{"formula": "amorphous Si3N4 with surface densities of 4.3 NH2 and 4.3 NH per nm²", "case": "reaction N-H* + HfCp2Cl2 → N-Hf(C5H5)2Cl* + HCl (HfCp2Cl2 = dichlorobis(cyclopentadienyl)hafnium) at a full inhibitor layer of acetic acid (bound by AcOH + NH2* → C2H3O2* + NH3; 4.3 per nm²), less one molecule per cell,, supercell area 1.16 nm², p_gas = 10 Pa", "xc": "transition-state theory on r²SCAN+rVV10", "remark": "not checked against measurements; a spectator ligand has slipped on or left its metal; its edge-sharing tetrahedra may be unusually reactive; one patch of a glass that a learned potential made; the slab has a lower form; with estimated vibrations", "log10(net TOF / s⁻¹) at 150 °C, without competing reactions": -26.3, "log10(net TOF / s⁻¹) at 250 °C, without competing reactions": -21.8, "log10(net TOF / s⁻¹) at 350 °C, without competing reactions": -18.7}
{"formula": "gas-phase dissociative ionization e⁻ + Co(CO)(NO)(CNMe) → Co(CO)(CNMe)⁺ + NO + 2 e⁻", "case": "CNMe: methyl isocyanide", "xc": "ωB97M-V//ωB97X-D3(BJ)", "remark": "not checked against measurements; spin-contaminated", "thermochemical threshold at 0 K [eV]": 7.16}
{"formula": "the reaction cyclo[CH2CH2CH2CH2CH]* → cyclo[CH2CH2CH2CHCH]* + H* on Al-terminated Al3Ti(110)", "xc": "rev-vdW-DF2", "remark": "not checked against measurements", "reaction energy at infinite separation of the adsorbed species [eV]": 0.37}
{"formula": "a shorted capacitor of polar (Pca21) HfO2 (001) between Ni-ended NiSi2(001) electrodes", "case": "8 cation planes thick, fluorite-type NiSi2 strained to fit the film, abrupt single-domain model, polarization counted from cubic fluorite", "xc": "PBEsol on r²SCAN+rVV10 geometries", "remark": "the same calculation in r2SCAN+rVV10 missed its lab check; the electrode is strained by up to 6.7%; includes any change in the interface's bonding", "change in electron barrier height on polarisation reversal (pointing away from the electrode minus towards it) [eV]": -0.13}
{"formula": "amorphous indium-zinc oxide (1:1 In:Zn)", "case": "O atom (neighbours Zn at 1.87 Å (which has 4 O), Zn at 2.00 Å (4 O), In at 2.23 Å (5 O), In at 2.40 Å (6 O)), defect-free quenched configuration #1, spectral broadening 1 eV, measured ZnO peak used as the energy calibration standard", "xc": "r²SCAN with a full core hole", "remark": "such values missed their lab check; a learned potential made the glass", "E_peak (O K-edge XAS, peak 5 of 5) [eV]": 544.0}
{"formula": "Si0.5Ge0.5(100), with OH on each dimer's Si and H on its Ge, on alternate sides of the row", "case": "etch step (*Ge)(*GeH)(*Si)Si(OH) + HF(g) + HF(g) → (*Ge)(*GeH)SiF(OH) + *SiH + HF(g) (HF breaking the Si-Si back bond, with a second HF as the proton's relay), at the Si that starts bonded to O at 1.66, Si at 2.36, Ge at 2.40 and Ge at 2.47 Å, whose 2.36 Å bond breaks, 1.22 nm² cell", "xc": "transition-state theory on HSE06-D3(BJ)//r²SCAN+rVV10", "remark": "r2SCAN+rVV10 missed its lab check on barriers; one random arrangement of the alloy", "base-10 logarithm of the first-order rate constant in s⁻¹ for reaction of the adsorbed reactant at 25 °C": -13.6, "base-10 logarithm of the first-order rate constant in s⁻¹ for reaction of the adsorbed reactant at 250 °C": -2.3, "base-10 logarithm of the first-order rate constant in s⁻¹ for reaction of the adsorbed reactant at 600 °C": 3.8}
{"formula": "sinoite (Si2N2O)", "case": "N–H defect pair (N_O–H_i), charge -1, spin 1/2, about Cs symmetry, nucleus: N with 3 Si at 1.71 to 1.76 Å, 1.76 Å from the atom with the most spin, mean of 2 alike", "xc": "HSE06", "remark": "this charge is never the stable one", "principal component of A(¹⁴N) with the smallest absolute value [MHz]": 29.9, "intermediate-magnitude principal value of the ¹⁴N hyperfine tensor [MHz]": 30.1, "¹⁴N HFC tensor principal value of greatest magnitude [MHz]": 32.7, "core contribution to A_iso(¹⁴N) [MHz]": -0.10}
{"formula": "silicon (100) surface in the 2×1 reconstruction with one hydrogen atom bonded to each dimer atom", "case": "F atom (bonded to Ta; F-Ta 1.87 Å; one of 4 alike) of intact adsorbed TaF5, adsorption density 0.85 nm⁻²", "xc": "r²SCAN ΔSCF on r²SCAN+rVV10 geometries", "remark": "not checked against measurements", "initial-state part of the F 1s shift (relative to F bonded to Ta in gaseous TaF5, 1.88 Å from its heavy neighbour) [eV]": -0.32}